Calculated properties

| Compound | Space group | Case | Method | Remark | Result |
|---|---|---|---|---|---|
| Al3PAs2 | Imm2 | lattice fixed to that of Ga3PAs2 | revPBE | - | hole effective mass mh* harmonically averaged over directions 0.288 m0 |
| Ga2AlPAs2 | Pm | - | r²SCAN | - | hole effective mass mh* harmonically averaged over directions 0.206 m0 |
| Sr3FeIrO6 | R-3c | - | GGA-PBE | doubtful: the gap is so narrow that the bands may be inverted | hole effective mass mh* harmonically averaged over directions 0.481 m0 |
| MnHfO3 | R3c | under biaxial strain of +1.5% in the (0001) plane | GGA-PBE | doubtful | hole effective mass mh* harmonically averaged over directions 3.697 m0; elastic strain energy 4.731 meV atom⁻¹ |
| GeSi3O8 | P3 | at 1.5 GPa | r²SCAN | - | hole effective mass mh* harmonically averaged over directions 1.914 m0 |
| SrCaHfZrO6 | F-43m | at 12 GPa | GGA-PBEsol | doubtful | hole effective mass mh* harmonically averaged over directions 1.183 m0 |
| In2Al3P2As3 | R3m | under biaxial strain of -1% in the (11-20) plane | RPBE | - | hole effective mass mh* harmonically averaged over directions 0.227 m0; elastic strain energy 1.986 meV atom⁻¹; avg. in-plane stress (+ = tension) -1.312 GPa |
| LiNbO3-type nickel(II) titanate | - | - | mBJ | doubtful | hole effective mass mh* harmonically averaged over directions 4.881 m0 |
| PZT 50/50 | P4/mmm | - | mBJ | - | hole effective mass mh* harmonically averaged over directions 0.569 m0 |
| monoclinic lithium metaborate | - | under biaxial strain of -0.5% in the (001) plane | GLLB-SC | doubtful | hole effective mass mh* harmonically averaged over directions 2.143 m0 |
| CsCdAs3O6 | R3 | - | GGA-PBEsol | doubtful | hole effective mass mh* harmonically averaged over directions 1.080 m0 |
| TiSn2S6 | P-3m1 | (0001) plane strained biaxially by +2.4%, remaining dimensions unchanged | LDA | - | hole effective mass mh* harmonically averaged over directions 0.846 m0 |
| CaNb2O6 | P42/mnm | -1.2% biaxial strain in the (001) plane | GGA-PBEsol | - | hole effective mass mh* harmonically averaged over directions 2.261 m0; elastic strain energy 3.855 meV atom⁻¹; avg. in-plane stress (+ = tension) -3.837 GPa |
| GeSiO4 | I-4 | +1.2% biaxial strain in the (110) plane | r²SCAN | doubtful | hole effective mass mh* harmonically averaged over directions 4.938 m0 |
| Sr2HfZrO6 | I4/m | - | GGA-PBE | doubtful | hole effective mass mh* harmonically averaged over directions 2.268 m0 |
| SrAlSnH | P3m1 | - | WC | - | hole effective mass mh* harmonically averaged over directions 0.194 m0 |